First-principles data

r²SCAN run on amorphous indium-gallium oxide (1:2 In:Ga), O atom (bonded to 1 In and 2 Ga; 2.72 Å from the defect) at interstitial H (charge -1; as H on metal; nearest metals Ga at 1.6 Å, Ga at 2.2 Å, Ga at 2.6 Å, In at 2.8 Å and Ga at 3.1 Å) (remark: not checked against measurements; a learned potential made the glass; usually not the lowest form at this charge; without the cell's charged background, about 0.2 eV higher per unit of positive charge; with the core hole its sign may differ) finished: initial-state oxygen 1s core-electron binding energy minus its mean value in the film without defects = -0.66 eV, initial-state O 1s core-level binding energy shift relative to the same atom in the defect-free structure = 0.20 eV
r2SCAN ΔSCF on HSE06 geometries run on amorphous Al2O3 film on amorphous InGaZnO4, O atom (bonded to 3 Al at 1.73 to 1.93 Å; 2.2 Å from the defect's centre; 2.3 Å into the amorphous Al2O3 from the interface) at an O vacancy (charge +2; 0.4 Å into the amorphous Al2O3 from the interface) in a stack (remark: atoms' shifts narrowly missed their lab check; one small model of the interface; includes a wider rearrangement of the stack; an unsure alignment; atoms move off their sites) finished: O 1s CLS vs. mean BE inside defect-free a-Al2O3 = 0.65 eV
r²SCAN run on amorphous In-Ga-Zn oxide (In:Ga:Zn = 2:1:2), Ga atom (bonded to 5 O; 3.65 Å from the defect) at an O vacancy holding two H (charge 0; as two H on metals; the missing O was bonded to 2 In and 1 Zn; nearest metals Zn at 2.0 Å, In at 2.1 Å, Zn at 2.9 Å, In at 3.1 Å and Zn at 3.4 Å) (remark: such values missed their lab check; a learned potential made the glass; includes a lasting rearrangement of the glass) finished: quadrupole interaction constant C_Q of the ⁷¹Ga nucleus = -13.9 MHz, electric field gradient asymmetry parameter = 0.30
optB88-vdW//rev-vdW-DF2 run on reaction Ni(dmap)2* → Ni(CH3N(CH3)CH2C(CH3)O)(dmap)* + H* on Al-terminated NiAl(100), dmap: 1-dimethylamino-2-propoxide (remark: this method puts whole depositions too far uphill; a bond is so stretched that an adsorbate may be little more than its pieces; close to its periodic image, so may depend on the cell's size) finished: reaction energy for separately adsorbed reactants and products = -0.01 eV
RPBE//rev-vdW-DF2 run on the reaction Cu(hfac)(vtms)* → Cu(CF3C(O)CC(CF3)O)(vtms)* + H* on Al-terminated θ-CuAl2(001) precovered with 1.6 hfac per nm², 1.83 nm² cell, hfac: hexafluoroacetylacetonate, vtms: vinyltrimethylsilane, SiC5H12 (remark: the surface itself rearranges; the layer rearranges into a higher form than its reference, and a lower one may exist; it binds differently on the clean surface) finished: transition-state destabilization relative to the clean surface, both energies referenced to the gas (positive = less stable) = 2.26 eV
rev-vdW-DF2 run on Cl diffusion along the coincidence interface of Cu(111) with two sheets of graphene, matched at 12:13 surface cells, rotated by 16.1°, graphene strained by -1.5% and -1.5% (remark: the same calculation in r2SCAN missed its lab check; an idealized interface) finished: substitutional Cl energy relative to the most stable Cl site there = 0.00 eV, relative energy of the substitutional Cl–vacancy pair on Cu sites, referenced to the most stable Cl state there = 0.30 eV, energy of interstitial or interstitialcy Cl above the most favourable Cl configuration there = 0.34 eV
r2SCAN on r2SCAN+rVV10 geometries run on pristine (-111) facet of m-HfO2, surface O atom (bonded to 3 Hf, and to Zr of the adsorbate; 0.6 Å below the adsorbate-free surface's top heavy atom) beside the adsorbed product of the step ZrCp(NMe2)3 → Zr(C5H5)(NMe2)2* + NMe2*, θ = 0.76 nm⁻² (remark: the product may have lower forms) finished: O Bader charge (ground state) = -1.35 e, final-state partial charge on O from Bader analysis, including the charge of the core hole = -0.83 e
optB88-vdW//rev-vdW-DF2 run on reaction MoHCp2Cl* → MoCp2Cl* + H* on Mo(110) (remark: the same calculation in rev-vdW-DF2 missed its lab check; an adsorbate's ring lies on the surface, and has nearly left its metal) finished: forward barrier Ea,fwd, referenced to the adsorbed reactant = 0.24 eV
LAK on r2SCAN geometries run on amorphous indium-zinc oxide (5:1 In:Zn), O atom (bonded to 2 In and 2 Zn; 2.72 Å from the defect) at an O vacancy holding one H (charge +1; as H on metal; the missing O was bonded to 2 In and 2 Zn; nearest metals Zn at 1.9 Å, In at 2.2 Å, In at 2.3 Å, Zn at 2.7 Å and In at 3.8 Å) (remark: such values missed their lab check; a learned potential made the glass; the sign means little, as η is near 1) finished: oxygen-17 quadrupolar coupling C_Q = 1.00 MHz
HSE06 run on wurtzite AlN (P63mc), O on N's site next to Si on Al's site, charge -1, spin 1/2, about Cs symmetry, nucleus: Al with 1 O at 1.82 Å and 3 N at 1.90 to 1.98 Å, 2.87 Å from the atom with the most spin, mean of 2 alike finished: e²qQ/h of ²⁷Al = -3.73 MHz, asymmetry parameter η = 0.83, site spin magnetisation (Voronoi-cell integration) = 0.122 electrons, integrated s spin density inside the atomic PAW sphere = 0.009 electrons, p contribution to the site's PAW-sphere spin magnetisation = 0.022 electrons, atomic d spin population ρd (PAW sphere) = 0.010 electrons
harmonic transition-state theory on r2SCAN+rVV10//rev-vdW-DF2 run on surface reaction Ir(acac)(CO)2* -> Ir(acac)(CO)* + CO* on the (111) surface of Ir precovered with 3.7 NH per nm², 1.61 nm² cell, acac: acetylacetonate (remark: the same calculation in rev-vdW-DF2 missed its lab check on clean surfaces' barriers; the layer has a lower arrangement that the search missed; the search may have missed a lower arrangement of the layer; may be too fast, as any rise to the separated fragments isn't counted) finished: log10 of the forward rate coefficient in s⁻¹ at 200 °C = 5.2, log10 of the forward rate coefficient in s⁻¹ at 300 °C = 6.6, log10 of the forward rate coefficient in s⁻¹ at 400 °C = 7.6, log10 of the reactive uptake coefficient at 300 °C, excluding site blocking by the layer = 0.0
r2SCAN with half a core hole run on amorphous gallium-zinc oxide (5:1 Ga:Zn), O atom (neighbours Ga at 1.84 Å (which has 3 O), Ga at 1.86 Å (4 O), Zn at 1.87 Å (4 O); 2.96 Å from the defect) at an O vacancy (charge 0; the missing O was bonded to 3 Ga; nearest metals Ga at 1.5 Å, Ga at 1.6 Å, Ga at 2.2 Å, Ga at 3.4 Å and Ga at 3.7 Å), broadened by 1 eV, energy scale aligned to the experimental peak of ZnO (remark: not checked against measurements; a learned potential made the glass) finished: O K-edge XAS peak cross-section (1st of 2 peaks) = 1.13 Mb, cross section at the 2nd of 2 maxima in the O K-edge NEXAFS = 0.44 Mb
HSE06 + one-dimensional multiphonon theory run on Si, (As_Si + As_Si) complex, net spin moment: 0 μB for charge +2, 1 μB for charge +1 (remark: the pair isn't bound at some charges; other routes probably dominate; such values missed their lab check badly, and real capture can be far faster) finished: direct MPE hole capture cross section at 300 K (initial charge +1) = 6.8e-24 cm², direct MPE hole capture cross section at 450 K (initial charge +1) = 2.7e-23 cm², direct multiphonon hole capture coefficient at 300 K for the defect in charge state +1 = 1.1e-16 cm³/s, activation energy of the hole capture cross section near 300 K for charge state +1 = 0.10 eV
HSE06 ΔSCF run on amorphous Al2O3 film on amorphous InGa3Zn2O8, O atom (bonded to 1 H at 0.98 Å, 1 Ga at 1.85 Å and 1 Zn at 2.00 Å; bonded to the added H; 1.6 Å into the amorphous InGa3Zn2O8 from the interface) at a Ga vacancy with added H (charge 0; 1.5 Å into the amorphous InGa3Zn2O8 from the interface) in a stack (remark: atoms' shifts narrowly missed their lab check; one small model of the interface; includes a wider rearrangement of the stack; atoms move off their sites) finished: change in the same atom's O 1s binding energy on introducing the defect = 1.20 eV
PBE0-D3(BJ)/SMD//B3LYP-D4 run on the aqueous cleavage of the Si-O bond of SiH3-OH by water, 3 further explicit waters, in pure water, associative path (remark: this method missed its lab check; the change with temperature is unreliable) finished: log10 of the Eyring rate constant per bond (s⁻¹) in pure water at 80 °C = -1.0, log10 of the Eyring rate constant per bond (s⁻¹) in pure water at 160 °C = 0.1
rev-vdW-DF2 run on hydroxylated α-cristobalite SiO2(101) (single silanols, 4.9 OH/nm²), band of the Si-O stretch of OH bonded to Si (mixed with the motion of the slab's own bonds; 2 modes per cell) at the reacting site after the step O-H* + Si(nPr)Cl3 → O-Si(nPr)Cl2* + HCl, 1.6 nm² surface cell (remark: such values missed their lab check in r2SCAN+rVV10; the product may have lower forms) finished: intensity-weighted band centre (harmonic) = 948 cm⁻¹